Simulation summary

compound & symmetry & theory & remark & maximum zone-center phonon frequency (no LO-TO splitting) [cm^-1] \\
\hline
FeTa3 & P4/mmm, tetragonal & PET-OMat-S (machine-learned potential) & without LO-TO splitting & 223 \\